Calculations on Ti2B in C2/m with SevenNet-l3i5 (machine-learned potential) yield a bulk modulus B_0 of 149 GPa.